SOGGA predicts that a lutetium substitutional on scandium in BaSc2Ni9 (R-3m, no. 166) (Lu doping level: 25%) has a DOS near EF (about ±0.4 eV) of 1.083 states/eV per atom, a near-EF spin polarization of -8.03 % and a maximum site-projected spin moment of 0.110 Bohr magnetons.
HSE12 predicts that a (110)-oriented film of Zr3Fe2Rh (thickness ≈ 9 Å, indexed as {110} in the underlying cubic cell, Ni substituted for the outermost Fe) has a magnetization M of 0.19 μB per atom.
DFT-r2SCAN predicts that a neutral O vacancy in SrCoO2Br (Cmcm) (30-atom cell) has a DOS near EF (about ±0.4 eV) of 0.050 states/eV per atom, a near-EF spin polarization of -95.51 %, a total magnetic moment per cell of 12 Bohr magnetons and a maximum site-projected spin moment of 1.733 Bohr magnetons.
DFT-r2SCAN predicts that Sn5PbO8 (P2/m) has a reflectance (589 nm) of 15.22 %, a n at 589 nm of 2.231, an optical extinction coefficient at a wavelength of 589 nm of 0.295, a n at 193 nm of 2.079 and an optical extinction coefficient at a wavelength of 193 nm of 1.326.
DFT-r2SCAN predicts that the (100) face of SnZn2Sb2 (I4cm, no. 108) (12.5-Å-thick slab) has a work function φ of 4.98 eV.
DFT-HSE06 predicts that neutral interstitial lithium in ScIn7N8 (C2/m, no. 12) (32-site supercell) has a calculated widest band gap in the vicinity of the Fermi level of 1.240 eV and a calculated gap between the highest occupied and lowest unoccupied levels of 0.000 eV.
rev-vdW-DF2 predicts that a rhodium substitutional on iridium in LaIr2B2N (I4/mmm, no. 139) (1/10 substitution) (remark: doubtful: it includes the strain energy of another functional's geometry) has an energy of substitution of -0.11 eV.
DD-PBE0 gives a copper substitutional on molybdenum in 2H-moly disulfide (P63/mmc, no. 194) (Cu doping level: 12.5%) a calculated widest band gap in the vicinity of the Fermi level of 0.205 eV, a calculated gap between the highest occupied and lowest unoccupied levels of 0.000 eV and a maximum site-projected spin moment of 0.116 Bohr magnetons.
DFT-r2SCAN gives a copper substitutional on palladium (5-fold site) in LaPd2SbP (Cmme, no. 67) (1/12 substitution) an energy of substitution of 0.92 eV.
HISS gives the (11-20) face of CdGa2HfO6 (P-3m1, no. 164) (5.1-Å-thick slab) an ionization potential (IP) of 7.31 eV.
r2SCAN+rVV10 gives a fluorine substitutional on oxygen (site 4 of 4) in MgO8Cl2 (P21/c, no. 14) (1/32 substitution) a total magnetic moment per cell of 1 Bohr magnetons and a maximum site-projected spin moment of 0.240 Bohr magnetons.
DFT-HSE06 gives Hf2Ge (I4/mcm, no. 140) a DOS near EF (about ±0.4 eV) of 0.280 states/eV per atom.
HSE06@PBE gives a neutral Ga-on-Al antisite in Ga4AlAs5 (I-4m2) (50-atom cell) a calculated widest band gap in the vicinity of the Fermi level of 1.411 eV and a calculated gap between the highest occupied and lowest unoccupied levels of 1.411 eV. Experimentally, Al0.2Ga0.8As (alloy, F-43m) has a band gap of 1.76 eV (film, low temperature, -400 mV bias, photocurrent onset).
rVV10 predicts that a nanosheet of MnCoO4 (C2/m, no. 12) (3L) (remark: doubtful) has a cleavage energy Ecl of 0.49 J m-2.
DFT-HSE06 predicts that the (100) face of TaRu (Cmmm, no. 65) (12.2-Å-thick slab) (remark: doubtful: it includes the strain energy of another functional's geometry) has a surface formation energy of 3.27 J m-2.
DFT-PBEsol gives the (11-20) face of Rb2LiCoCl6 (P-3m1, no. 164) (6.8-Å-thick slab) a surface formation energy of 0.18 J m-2.
r2SCAN+SOC gives Sc4CuAuAg6 (I4mm) a DOS near EF (about ±0.4 eV) of 0.353 states/eV per atom.
OFR2 predicts that Co10CuNi (Cm, no. 8) has a magnetization M of 1.43 μB per atom.
DFT-PBEsol gives Cd2SnGeP4 (I-4, no. 82) an atomic volume of 23.5 A^3/atom.
MACE-MPA-0 (machine-learned potential) gives the (110) surface of SrCuMnSe3 (Cmcm) (11.2 Å film) a surface formation energy of 0.37 J m-2.
optB88-vdW gives Sn2PtSe6 (P-31m, no. 162) an atomic volume of 26.0 A^3/atom.
PBEsol+DMFT predicts that CaRhCoP2 (I-4m2, no. 119) has a maximum dynamically screened moment of a d shell in the paramagnetic state of 0.463 Bohr magnetons and a largest instantaneous d-shell magnetic moment of 1.429 Bohr magnetons.
r2SCAN+D3(BJ)-ATM predicts that Sc2InAlN4 (P4/mmm) has a ΔHf of -1.37 eV per atom.
optPBE-vdW gives a mercury substitutional on gallium in Ca4Ag2InGa (R-3m, no. 166) (1/4 substitution) a DOS near EF (about ±0.4 eV) of 0.657 states/eV per atom.